First-principles data

vdW-DF-C09 gives L12 Au3Ni a DOS near EF (about ±0.2 eV) of 0.723 states/eV per atom and a total energy with respect to the P4/mmm structure of 70.20 meV/atom.